PbTiTaO6 (space group P-31c, No. 163) was studied in DFT-r2SCAN, where its heat of formation equals -2.58 eV/atom.

KB3N2H12 (space group Cmcm, No. 63) was studied in DFT-r2SCAN, where its heat of formation equals -0.39 eV/atom.

Ca2Au3GaAl4 (space group P-4m2, No. 115) was studied in DFT-r2SCAN, where its heat of formation equals -0.63 eV/atom.

CrP2O7 (space group P-1, No. 2) was studied in r²SCAN+U, where its heat of formation equals -2.25 eV/atom.

Within DFT-r2SCAN, LaAu2In3 (space group C2/m) is found to have a heat of formation of -0.59 eV/atom.

La3Ga2Ge2 (space group C2/m, No. 12) was studied in DFT-r2SCAN, where its heat of formation equals -0.87 eV/atom.

ZrRu5Al4 (space group P4/mmm) was studied in DFT-r2SCAN, where its heat of formation equals -0.68 eV/atom.

GdSbO4 (space group P2_1/c, No. 14) was studied in DFT-r2SCAN, where its heat of formation equals -2.57 eV/atom.

Within DFT-r2SCAN, La2TiVS6 (space group P2_1/c, No. 14) is found to have a heat of formation of -2.00 eV/atom.

Ba2SrCa3Te6 (space group C2/m) was studied in r²SCAN+rVV10, where its heat of formation equals -1.98 eV/atom.

Ra4TeI5 (space group Immm, No. 71) was studied in r²SCAN+rVV10, where its heat of formation equals -1.86 eV/atom.

Fr2CuCrS4 (space group Fddd, No. 70) was studied in r²SCAN+rVV10, where its heat of formation equals -0.98 eV/atom.

Within r²SCAN+rVV10, Sr2ZnTe3 (space group Pnma, No. 62) is found to have a heat of formation of -1.47 eV/atom.

Within DFT-r2SCAN, BaSrPdSi3 (space group Fmmm) is found to have a heat of formation of -0.67 eV/atom.

K3LiPd2O6 (space group C2/m, No. 12) was studied in DFT-r2SCAN, where its heat of formation equals -1.21 eV/atom.

Within r²SCAN+rVV10, UBrClF (space group R3m, No. 160) is found to have a heat of formation of -2.70 eV/atom.